Simulation summary

r2SCAN molecular dynamics predicts that the recoil ejection of ZnCl from the surface of amorphous InGaZnO4 slab, bare before 7.7 HCl per nm² were added (kick along the outward normal to the group ZnCl as a whole with ligands that it shared with its neighbours, which has 1 Zn-O, 2 Zn-Cl and 1 Cl-Zn bonds to the surface and whose Zn lies 0.91 Å below the highest atom, 1.16 nm² cell at 0 K, one trajectory after a recoil of 5.208 eV, the departing fragment being the kicked atoms with any ligands that hung on them, less any that have broken away) (remark: may be off, as the trajectory didn't conserve energy well; a learned potential made the glass) has a fragment rise at 17.8 fs of 0.54 Å, a fragment rise at 35.8 fs of 1.01 Å, a fragment rise at 59.8 fs of 1.53 Å, a fragment rise at 89.8 fs of 2.01 Å, a fragment rise at 130.3 fs of 2.52 Å and a fragment rise at 173.8 fs of 3.01 Å. r2SCAN molecular dynamics gives the recoil ejection of HfF from the surface of monoclinic-phase HfO2 (-111), bare, then loaded with HF at 0.8 per square nanometre (kick along the outward normal to the group HfF as a whole with ligands that it shared with its neighbours, which has 6 Hf-O and 1 F-Hf bonds to the surface and whose Hf lies 1.71 Å below the highest atom, 1.31 nm² cell at 0 K, one trajectory after a recoil of 16.88 eV, the departing fragment being the kicked atoms with any ligands that hung on them, less any that have broken away) (remark: may be off, as the trajectory didn't conserve energy well) a fragment rise at 13.3 fs of 0.53 Å, a fragment rise at 26.8 fs of 1.01 Å, a fragment rise at 43.3 fs of 1.53 Å, a fragment rise at 62.8 fs of 2.03 Å, a fragment rise at 86.8 fs of 2.50 Å and a fragment rise at 119.8 fs of 3.02 Å. r2SCAN molecular dynamics predicts that the recoil ejection of W from the surface of clean W(110) surface after addition of 21.2 H/nm² (kick along the outward normal to the W atom, which has 10 W-W and 4 W-H bonds to the surface and lies 1.21 Å below the highest atom, 0.85 nm² cell at 0 K, one trajectory after a recoil of 10.82 eV, the departing fragment being the kicked atoms with any ligands that hung on them, less any that have broken away) has a fragment rise at 16.19 fs of 0.53 Å, a fragment rise at 33.79 fs of 1.05 Å, a fragment rise at 51.39 fs of 1.52 Å, a fragment rise at 73.39 fs of 2.04 Å, a fragment rise at 99.79 fs of 2.54 Å and a fragment rise at 137.19 fs of 3.02 Å. r2SCAN molecular dynamics gives the recoil ejection of AlF from the surface of α-Al2O3(0001) slab with O exchanged for 2 F at a density of 5.1 per nm², starting from the clean surface (kick along the outward normal to the group AlF as a whole with ligands that it shared with its neighbours, which has 2 Al-O, 2 Al-F and 1 F-Al bonds to the surface and whose Al lies 1.70 Å below the highest atom, 1.37 nm² cell at 0 K, one trajectory after a recoil of 16.07 eV, the departing fragment being the kicked atoms with any ligands that hung on them, less any that have broken away) a fragment rise at 6.69 fs of 0.53 Å, a fragment rise at 14.1 fs of 1.03 Å, a fragment rise at 24.62 fs of 1.57 Å, a fragment rise at 35.84 fs of 2.04 Å, a fragment rise at 49.77 fs of 2.57 Å and a fragment rise at 63.32 fs of 3.05 Å. r2SCAN molecular dynamics gives the recoil ejection of Ge from the surface of fluorinated rutile GeO2(110), with 5.6 terminal F and 5.6 bridging F per nm² (kick along the outward normal to the Ge atom, which has 4 Ge-O and 2 Ge-F bonds to the surface and lies 1.96 Å below the highest atom, 1.07 nm² cell at 0 K, one trajectory after a recoil of 17.16 eV, the departing fragment being the kicked atoms with any ligands that hung on them, less any that have broken away) a fragment rise at 94.39 fs of 3.55 Å, a fragment rise at 111.81 fs of 4.09 Å and a fragment rise at 129.59 fs of 4.51 Å.